{"formula": "BPS4", "sg": "I-4", "case": "Hg substituting for B, 1 in 5", "xc": "DFT-r2SCAN", "substitution energy [eV]": 2.45}
{"formula": "Ta3NbS8", "case": "Cl substituting for S (next to 1 Nb and 2 Ta) in a sheet, 1 in 24", "xc": "DFT-PBEsol", "substitution energy [eV]": -0.75}
{"formula": "GaAlAsSb", "sg": "R3m", "case": "Si-on-As substitution, 1 out of 7", "xc": "PET-OMAD-S (machine-learned potential)", "substitution energy [eV]": 1.25}
{"formula": "HfWO4", "sg": "Cmmm", "case": "vanadium-on-W substitution, 1 out of 4", "xc": "DFT-PBEsol", "substitution energy [eV]": -2.28}
{"formula": "Ag2O", "sg": "P42/nnm", "case": "Pt-on-Ag substitution, -0.8% (001) epitaxial strain, dopant fraction 1/16", "xc": "WC", "remark": "doubtful: it includes the strain energy of another functional's geometry", "substitution energy [eV]": 0.66}
{"formula": "stishovite (SiO2)", "sg": "P42/mnm", "case": "Ge substituting for Si, 1 in 8", "xc": "DFT-r2SCAN", "remark": "doubtful", "substitution energy [eV]": 3.45}
{"formula": "ordered Cd0.5Zn0.5Se", "sg": "P-4m2", "case": "Al-on-Zn substitution, 1 out of 8", "xc": "PET-OMAD-S (machine-learned potential)", "substitution energy [eV]": -0.08}
{"formula": "In2GaAl2P5", "sg": "Cm", "case": "S-on-P substitution (site 3 of 5), 1 out of 15", "xc": "DFT-r2SCAN", "substitution energy [eV]": 0.58}
{"formula": "Ge2Si", "sg": "Pmn21", "case": "Sb-on-Ge substitution (next to 3 Ge and 1 Si), 1 out of 16", "xc": "DFT-PBEsol", "remark": "doubtful: it includes the strain energy of another functional's geometry", "substitution energy [eV]": 0.95}
{"formula": "CSi3", "sg": "R3m", "case": "B-on-Si substitution (next to 1 C), 1 out of 21", "xc": "SevenNet-l3i5 (machine-learned potential)", "substitution energy [eV]": -0.67}
{"formula": "ordered Mg0.5Zn0.5O", "sg": "Amm2", "case": "Al-on-Zn substitution (site 3 of 3), 1 out of 6", "xc": "PET-OMat-S (machine-learned potential)", "substitution energy [eV]": -1.60}
{"formula": "LiRh2As", "sg": "Fm-3m", "case": "Pt-on-Rh substitution, 1 out of 16", "xc": "DFT-PBEsol", "substitution energy [eV]": 0.74}